DFT results

trigonal NaRa2OsO6 (P-3m1, trigonal) by r²SCAN → formation enthalpy -2.12 eV atom⁻¹
U2CN (I41/amd) by GGA-PBE → formation enthalpy -0.71 eV atom⁻¹
Ba2GeAs2 (P21/c) by HSE → calculated band-gap energy 0.92 eV
tetragonal La2SnS4 (I-42d, tetragonal) by r2SCAN+rVV10 → total magnetic moment per atom 0.00 μB/atom